First-principles data

r2SCAN meta-GGA run on Mg₅AsP₇ [No. 8] (remark: doubtful) finished: total (electronic + ionic) dielectric constant = 21
GGA-PBEsol run on intermetallic YZnGa [No. 186], at p = 4 GPa (remark: without LO-TO splitting) finished: highest optical phonon frequency at Γ = 235 cm⁻¹
HSE06 hybrid DFT run on intermetallic Pt₃Au [No. 65] finished: mean atomic volume = 16 Å³/atom
TASK run on scandium indium aluminum nitride ScInAlN₃ [No. 156], uniaxial [1-100] strain of -2.25% finished: calculated energy band gap = 2.4 eV